According to rVV10, SnMoTe4 (tin molybdenum telluride) (P-6m2, #187) has a mean density of states in a window of roughly ±0.2 eV centred on EF of 0.404 states/eV per atom.
At the WC level, SiTa (I-4m2) shows a mean density of states in a window of roughly ±0.2 eV centred on EF of 0.510 states/eV per atom.
According to r2SCAN+rVV10, MoReSe4 (molybdenum rhenium selenide) (P-6m2, #187) has a mean density of states in a window of roughly ±0.2 eV centred on EF of 0.544 states/eV per atom.
According to LDA+SOC, TiNbC2 (P4/mmm) has a mean density of states in a window of roughly ±0.2 eV centred on EF of 0.330 states/eV per atom and a mean Fermi velocity ⟨vF⟩ of 6.119 10⁵ m/s.
According to DFT-PBEsol, LaNi2P2 (I4/mmm) has a mean density of states in a window of roughly ±0.2 eV centred on EF of 0.384 states/eV per atom.
According to DFT-PBEsol, Hf4CN2 (I-4m2, #119) (-2.4% biaxial strain in the (100) plane) has a mean density of states in a window of roughly ±0.2 eV centred on EF of 0.488 states/eV per atom and a ⟨σ∥⟩ (tension positive) of -11.95 GPa.
According to DFT-PBE, B2 CaCd (Pm-3m) has a mean density of states in a window of roughly ±0.2 eV centred on EF of 0.672 states/eV per atom and a mean Fermi velocity ⟨vF⟩ of 6.969 10⁵ m/s.
According to DFT (LDA), beta-Zr (Im-3m) has a mean density of states in a window of roughly ±0.2 eV centred on EF of 1.807 states/eV per atom and a mean Fermi velocity ⟨vF⟩ of 4.013 10⁵ m/s.
At the DFT-PBEsol level, KNa3In2Al2 (P-4m2) (-0.5% uniaxial strain along [110]) shows a mean density of states in a window of roughly ±0.2 eV centred on EF of 0.197 states/eV per atom, a strain energy of 0.101 meV atom⁻¹ and a uniaxial stress (tension positive) of -0.183 GPa.
At the DFT-PBE level, ZrN2 (zirconium nitride) (Fm-3m, #225) (at 6 GPa) shows a mean density of states in a window of roughly ±0.2 eV centred on EF of 0.936 states/eV per atom and a mean Fermi velocity ⟨vF⟩ of 4.538 10⁵ m/s.
According to DFT-PBEsol, the Ti-W-Al compound TiWAl6 (C2/m, #12) has a mean density of states in a window of roughly ±0.2 eV centred on EF of 0.238 states/eV per atom.
According to DFT-PBE, the Mg-Sc compound Mg3Sc (P6_3/mmc, #194) (remark: doubtful) has a mean density of states in a window of roughly ±0.2 eV centred on EF of 0.785 states/eV per atom.
At the WC level, Co2Te3 (cobalt telluride) (R-3, #148) shows a mean density of states in a window of roughly ±0.2 eV centred on EF of 0.724 states/eV per atom, a DOS spin polarization near EF of -25.27 % and a largest on-site spin moment of 0.754 μB.
According to PW91, antifluorite Be2Si (-0.5% biaxial strain in the (001) plane) has a mean density of states in a window of roughly ±0.2 eV centred on EF of 0.134 states/eV per atom.
At the rev-vdW-DF2 level, tetra-auricupride (AuCu) shows a mean density of states in a window of roughly ±0.2 eV centred on EF of 0.286 states/eV per atom.
At the DFT-PBE level, the Ti-W-Co-Ni compound TiWCo3Ni3 (Pmm2, #25) shows a mean density of states in a window of roughly ±0.2 eV centred on EF of 0.601 states/eV per atom, a DOS spin polarization near EF of -38.53 % and a largest on-site spin moment of 0.326 μB.
According to DFT-PBEsol, SrYCo4C4 (strontium yttrium cobalt carbide) (F222, #22) (-3% biaxial strain in the (001) plane) has a mean density of states in a window of roughly ±0.2 eV centred on EF of 0.712 states/eV per atom, a strain energy of 18.89 meV atom⁻¹ and a ⟨σ∥⟩ (tension positive) of -8.916 GPa.
At the r2SCAN+rVV10 level, SnReSe4 (tin rhenium selenide) (P2/m, #10) (at 0.5 GPa) shows a mean density of states in a window of roughly ±0.2 eV centred on EF of 0.482 states/eV per atom, a DOS spin polarization near EF of -15.84 % and a largest on-site spin moment of 0.647 μB.
At the DFT (LDA) level, Zr2CrSi6 (zirconium chromium silicide) (C222, #21) shows a mean density of states in a window of roughly ±0.2 eV centred on EF of 0.354 states/eV per atom.
At the DFT-PBE level, L12 Ni3Ge (Pm-3m) (remark: doubtful) shows a mean density of states in a window of roughly ±0.2 eV centred on EF of 0.502 states/eV per atom.
According to DFT-PBEsol, LaRhGe3 (lanthanum rhodium germanide) (I4mm, #107) (+1.5% biaxial strain in the (110) plane) has a mean density of states in a window of roughly ±0.2 eV centred on EF of 0.319 states/eV per atom, a strain energy of 4.837 meV atom⁻¹ and a ⟨σ∥⟩ (tension positive) of 2.715 GPa.
At the DFT (r2SCAN) level, TiW (Cmmm) shows a mean density of states in a window of roughly ±0.2 eV centred on EF of 1.303 states/eV per atom and a mean Fermi velocity ⟨vF⟩ of 4.132 10⁵ m/s.
According to PBE+D3(BJ), Pt3TeSe5 (Cm) has a mean density of states in a window of roughly ±0.2 eV centred on EF of 0.283 states/eV per atom.
At the DFT-PBE level, CrSb (Pnma) (at 10 GPa) shows a mean density of states in a window of roughly ±0.2 eV centred on EF of 0.453 states/eV per atom, a DOS spin polarization near EF of -31.15 %, a largest on-site spin moment of 2.578 μB and an enthalpy relative to the P63/mmc phase of -12.31 meV atom⁻¹. Experimentally, CrSb (hexagonal, P63/mmc) at ambient pressure has an ordered moment of 2.7 μB (for Cr, neutron diffraction).
At the DFT-PBEsol level, elemental bismuth (P6_3/mmc, #194) shows a mean density of states in a window of roughly ±0.2 eV centred on EF of 0.666 states/eV per atom, a mean Fermi velocity ⟨vF⟩ of 11.03 10⁵ m/s and an energy difference ΔE with respect to the Pmma phase of 60.76 meV atom⁻¹.
According to r2SCAN+D3(BJ), InGa2N2As (P3m1, #156) has a mean density of states in a window of roughly ±0.2 eV centred on EF of 0.099 states/eV per atom.
At the DFT-PBE level, InAuSe (indium gold selenide) (Cmme, #67) shows a mean density of states in a window of roughly ±0.2 eV centred on EF of 0.206 states/eV per atom.
At the DFT-PBEsol level, MoAlGe (molybdenum aluminum germanide) (P3_212, #153) (+2.4% biaxial strain in the (0001) plane, other dimensions held) shows a mean density of states in a window of roughly ±0.2 eV centred on EF of 0.596 states/eV per atom, a strain energy of 20.07 meV atom⁻¹ and a ⟨σ∥⟩ (tension positive) of 8.608 GPa.
At the AM05 level, PtPd2NiSi4 (platinum palladium nickel silicide) (Pm, #6) (+3% uniaxial strain along [010]) shows a mean density of states in a window of roughly ±0.2 eV centred on EF of 0.250 states/eV per atom.
At the DFT-PBEsol level, ThPt2Si2 (thorium platinum silicide) (P4/nmm, #129) shows a mean density of states in a window of roughly ±0.2 eV centred on EF of 0.330 states/eV per atom.
At the DFT-PBE level, Ag3Sb (Pmm2) (+1% biaxial strain in the (001) plane, other dimensions held) shows a mean density of states in a window of roughly ±0.2 eV centred on EF of 0.281 states/eV per atom.
At the rVV10 level, GeIn2S2Te2 (R3m) shows a mean density of states in a window of roughly ±0.2 eV centred on EF of 0.591 states/eV per atom.